First-principles data

Within r2SCAN, LaMg2Si2 (lanthanum magnesium silicide) (P4/mmm) is found to have an electron-phonon resistivity at 300 K of 21.0 μΩ-cm.

Pd2Hg (Immm) was studied in r2SCAN, where its electron-phonon resistivity at 300 K equals 3.0 μΩ-cm.